Computed values

According to r²SCAN, TcRbF6 (Fm-3m) has a volume of 25.6 Å3/atom.
At the CHGNet 0.3.0 (machine-learned potential) level, Nb3Ta2Ti (P4/mmm) (+3% uniaxial strain along [110]) shows a wavenumber of the lowest-lying optical phonon at the Brillouin zone centre (negative if imaginary) of 34.50 cm-1.
At the GGA-PBEsol level, VWC2 (R-3m) (on the lattice of WTiC2) shows a DOS within ~0.2 eV of EF of 0.558 states/eV per atom, an average band velocity magnitude at EF of 5.415 10⁵ m/s, an intraband plasma frequency ωp (isotropic average) of 7.021 eV, a basal-plane Drude plasma energy ħω_p of 7.085 eV, an intraband plasma frequency ωp (E ∥ c) of 6.891 eV and a ρ × λ (directional average) of 5.966 10⁻¹⁶ Ω m².
At the HSE level, AlO (I4/mmm) shows an ω_max(Γ) of the simulation cell of 746.9 cm-1.
At the r²SCAN level, In4AlSb5 (I-4m2) (+1.5% shear strain between [110] and [001]) shows a strain energy Es of 0.744 meV atom⁻¹ and a σ_shear of 0.468 GPa.
At the r²SCAN level, Bi6Ag3PtNi2 (R-3) (+0.5% biaxial strain in the (0001) plane) shows a calculated band gap of 0.00 eV.
According to PET-MAD-S 1.6 (machine-learned potential), Sc2O2Se (P-3m1) has a volume of 14.3 Å3/atom.
According to CHGNet 0.3.0 (machine-learned potential), MgSe (P42/mnm) (-0.8% biaxial strain in the (100) plane) has a strain energy Es of -3.527 meV atom⁻¹ and an average in-plane stress (σxx + σyy)/2 (tensile > 0) of 0.340 GPa.
At the r²SCAN+D4+SOC level, magnesium bromide (MgBr2) (R-3m) shows a calculated band gap of 5.10 eV. In the lab, MgBr2 (P-3m1) shows a band gap of 8.2 eV.
At the GGA-PBEsol level, ZnMoNb2 (P4/mmm) (-1.5% uniaxial strain along [110]) shows a calculated band gap of 0.00 eV.
At the DFT-LDA level, Rb3ClBr2 (P-3m1) (on the lattice of Cs3ClBr2) shows a calculated band gap of 3.58 eV.
At the HSE level, barium cyanamide (BaCN2) (R-3m) shows a calculated band gap of 4.04 eV.
At the r²SCAN+SOC level, GaCuHf2 (Amm2) (remark: doubtful: it includes the strain energy of another functional's geometry) shows a heat of formation of -0.35 eV/atom.
At the DFT-LDA level, PdBaO3 (C2/m) (remark: doubtful) shows an electron band mass of 1.01 mₑ.
At the GGA-PBEsol level, Al3GaN3P (Amm2) (at 6 GPa) shows a volume of 12.3 Å3/atom.
According to PET-OMat-S (machine-learned potential), hexagonal perovskite Ta4Ba5O15 (+1.6% uniaxial strain along [1-100]) (remark: without LO-TO splitting) has a highest-frequency Γ mode without LO–TO splitting of 828 cm-1.